Simulation summary

r2SCAN predicts that Ba$_2$Sn$_3$O$_8$ (C2/m, no. 12) has a slope of ω(P) for the highest-energy phonon of 6.0 cm-1/GPa, a Grüneisen parameter of the highest-frequency mode of 1.01, a min. Grüneisen γ (modes ≥ 50 cm-1) of -0.4 and a B$_0$ of 104 GPa.